Task: estimate the HSE06 result for monoclinic Ge3As2P in C2/m, no. 12.
Answer: calculated band gap Eg 0.85 eV

Task: estimate the DD-RSH-CAM with spin-orbit coupling result for tetragonal CdBeTe2 in I-42d, no. 122.
Answer: calculated DD-RSH-CAM direct–fundamental gap difference Eg,dir − Eg 0.02 eV

Q: What does r²SCAN+U+rVV10 give for Magnéli phase V7O13?
A: The total magnetic moment per atom is 0.45 μ_B/atom.

Q: What does HSE06 give for Ba2ThO4 in Pbca?
A: The calculated minimum direct band gap is 4.78 eV and the calculated band-gap energy (incl. SOC) is 4.45 eV.

Q: What does r²SCAN+rVV10 give for rhombohedral In16Nb15TcO48 in R3, no. 146 (treated as non-magnetic)?
A: The enthalpy of formation is -2.26 eV/atom.

Task: estimate the r²SCAN+rVV10 result for the (010) facet of orthorhombic HfZr2N in Cmc21, no. 36.
Answer: E_surf 2.01 J/m²

Q: What does a learned potential, on slabs that it relaxed and DFT didn't give for cubic Zn3BeTe4 in P-43m, no. 215 (face: (1 1 1))?
A: The average surface energy of the equilibrium crystal shape from slabs relaxed with a machine-learned potential rather than DFT is 0.47 J/m², the relative area of the predominant {hkl} family on the equilibrium crystal shape (ECS), from MLIP-optimized slabs without DFT reoptimization is 99 %, the equilibrium crystal shape (ECS) flatness (slabs relaxed by ML potential, not DFT) is 1, the Wulff shape elongation (MLIP-relaxed slabs, no DFT relaxation) is 1, the sphericity Ψ of the Wulff construction from slabs optimized with a machine-learned interatomic potential and not with DFT is 0.908 and the Wulff area fraction of {111} from slabs relaxed with a machine-learned potential and not with DFT is 0.00 %.

Q: What does r²SCAN+rVV10 give for K2Cu2Te5 in Cmcm?
A: The compression modulus is 29 GPa.

Task: estimate the r²SCAN+rVV10 result for monoclinic Hg2ZnSe3 in Cc, no. 9.
Answer: ρ_calc 7.33 g/cc, E_hull (compound itself excluded from the hull) 23 meV per atom, cohesion energy 2.30 eV/atom and D(EF) 0.00 per eV per atom

Q: What does r2SCAN give for the C interstitial (C_i) in tetragonal CaRu2B2 in I4/mmm, no. 139 (remark: with one B atom pushed out of its site)?
A: The effective volume of one added carbon atom is -4.2 Å^3.

Q: What does HSE06 give for orthorhombic Hg2CdTe2S in Cmc21, no. 36?
A: The calculated minimum direct band gap is 0.66 eV and the calculated band-gap energy (incl. SOC) is 0.47 eV.

Q: What does r²SCANh give for triclinic Ti8SiO3(CO3)15 in P1, no. 1?
A: The volume is 11.8 Å³ per atom.

Q: What does r2SCAN give for the (112) facet of tetragonal BaPdTl3 in I4mm, no. 107 (remark: on the Pd side of (112), next to Pd)?
A: The energy barrier for H2 dissociation from the molecularly adsorbed state (r²SCAN) is 0.40 eV, the dissociative adsorption barrier of gas-phase H2 (r2SCAN) is 0.324 eV and the transition-state (TS) energy for H2 splitting at the r2SCAN level is 0.32 eV.

Q: What does r2SCAN give for cubic TbPt4Ag in F-43m, no. 216?
A: The elastic shear modulus is 78 GPa and the Young's modulus of elasticity is 207 GPa.

Task: estimate the PBEsol result for tetragonal La3Si in P42/n, no. 86.
Answer: elastic shear modulus 19 GPa and Young's modulus of elasticity 51 GPa

Task: estimate the r2SCAN result for the (0001) surface of BaGa in R-3m.
Answer: E_surf 0.30 J/m²

Q: What does PBEsol give for the (001) facet of tetragonal ScMo in P4/nmm, no. 129?
A: The work function Φ is 3.00 eV.

Q: What does r2SCAN give for Mg2SiSe4 in I-4?
A: The ρ_calc is 3.64 g/cc, the E_hull (compound itself excluded from the hull) is 61 meV per atom and the cohesion energy is 3.63 eV/atom.

Q: What does r2SCAN give for the (112) facet of orthorhombic TiB in Pnma, no. 62?
A: The work function Φ is 3.79 eV.

Q: What does r2SCAN give for triclinic Bi8CuIn3Nb4O28 in P1, no. 1 (remark: the magnetic order is undecided)?
A: The max. atomic moment is 1.05 μ_B, the saturation magnetic polarisation Js is 0.04 T and the energy by which FM order is favored over the best competing order is 0.0 meV per magnetic atom.

Task: estimate the an optimally tuned hybrid (PBE-based) result for orthorhombic SrCaSi in Pnma, no. 62.
Answer: tuned fraction of short-range exact exchange 15.0 % and position variance ⟨r²⟩ − ⟨r⟩² of the tuning Wannier function 5.09 Å²

Task: estimate the GW (G₀W₀@r²SCAN) result for trigonal BaZnO2 in P3121, no. 152 (start: r²SCAN).
Answer: calculated band gap Eg 4.39 eV

Q: What does r2SCAN give for orthorhombic Ti3SnO8 in Cmmm, no. 65?
A: The total magnetic moment per atom is 0.00 μ_B/atom.

Task: estimate the derived from the study of a defect (r²SCAN, against HSE06's band edges), and from the study of self-trapping (r²SCAN, with the carrier's self-interaction removed) result for monoclinic La2O2(O2) in C2/m, no. 12.
Answer: energy cost of replacing a hole with a proton -0.42 eV